Computed values

crystal & system & theory & remark & highest ν$_{harm}$ [1/cm] \\
\hline
aqueous [Ba(C$_6$H$_5$O$_7$)(H$_2$O)$_5$]⁻ ion & distorted dodecahedral, singlet, ligand bound by 1 alcohol OH and 2 carboxyl O, protonated at coordinated alcohol O; ligand, in any protonation state: citrate & B3LYP-D4/C-PCM with no outer waters & - & 3851 \\
aqueous [Zr(C$_2$H$_3$O$_2$)$_2$(OH)$_3$]⁻ ion & distorted pentagonal bipyramidal, singlet, ligand bound by 4 carboxyl O; ligand, in any protonation state: acetate & B3LYP-D4/C-PCM with no outer waters & - & 3841 \\
aqueous species Ir(C$_6$H$_5$N$_3$)(H$_2$O)$_5$³⁺ & octahedral, singlet, ligand bound by 1 ring N, protonated at ring N; ligand, in any protonation state: benzotriazole & B3LYP-D4/C-PCM with no outer waters & - & 3762 \\
aqueous-phase [Cr(C$_3$H$_3$O$_4$)(H$_2$O)$_4$]2+ & octahedral, quartet, ligand bound by 2 carboxyl O, protonated at carboxyl O; ligand, in any protonation state: malonate & B3LYP-D4/C-PCM with no outer waters & - & 3789 \\
[Ce(HO$_2$)(O$_2$)(H$_2$O)$_5$]⁺(aq) & roughly capped square antiprismatic, singlet, ligand bound by 3 O and 1 OH, protonated at coordinated O; ligand, in any protonation state: peroxide & B3LYP-D4/C-PCM with no outer waters & - & 3842 \\
uncharged aqueous species [Pt(C$_2$H$_4$NO$_2$)$_2$] & square planar, singlet, ligand bound by 2 amine N and 2 carboxyl O; ligand, in any protonation state: glycinate & B3LYP-D4/C-PCM with no outer waters & - & 3519 \\
uncharged aqueous species [SbBr(OH)$_2$(H$_2$O)] & seesaw, singlet & B3LYP-D4/C-PCM with no outer waters & - & 3808 \\
uncharged aqueous species [Pb(C$_2$H$_4$NO$_2$)(OH)(H$_2$O)] & distorted seesaw, singlet, ligand bound by 1 amine N and 1 carboxyl O; ligand, in any protonation state: glycinate & B3LYP-D4/C-PCM with no outer waters & - & 3836 \\
uncharged aqueous species [Pb(C$_2$H$_3$O$_2$)$_2$(H$_2$O)] & roughly square pyramidal, singlet, ligand bound by 4 carboxyl O; ligand, in any protonation state: acetate & B3LYP-D4/C-PCM with no outer waters & - & 3831 \\
aqueous [Ge(C$_6$H$_5$O)(OH)$_4$]⁻ ion & trigonal bipyramidal, singlet, ligand bound by 1 phenolic O; ligand, in any protonation state: phenolate & B3LYP-D4/C-PCM with no outer waters & - & 3810 \\
aqueous [Cr(C2O4)2(H2O)2]⁻ & octahedral, quartet, ligand bound by 4 carboxyl O; ligand, in any protonation state: oxalate & B3LYP-D4/C-PCM with no outer waters & a structure keeps a stray imaginary mode & 3802 \\
uncharged aqueous species [Pt(NO$_3$)$_2$(H$_2$O)$_2$] & square planar, singlet, ligand bound by 2 O; ligand, in any protonation state: nitrate & B3LYP-D4/C-PCM with no outer waters & - & 3725 \\